Calculated properties

Task: estimate the result of a mean-field microkinetic model on optB88-vdW//rev-vdW-DF2 (worse than guessing on published processes) for Mo(CO)₆/SiH₄/H₂ thermal ALD of MoSi₂ on Mo/Si-terminated tetragonal MoSi₂(110) (doses: 10 Pa for 2 s then 100 Pa for 10 s then 100 Pa for 10 s, with 5 s purges) (remark: this model missed its lab check; growth from the precursor alone may be false; the model has no sink for the precursor's carbon, so any that stays limits growth; unlimited, CVD-like growth from an endless supply of gas, with solid C favoured; the amount may depend on the film's assumed reach; the precursor alone deposits more if its residues can form a compound).
Answer: net Mo growth per cycle (400 °C) 88 atoms/nm² and net Si growth per cycle (400 °C) 180 atoms/nm²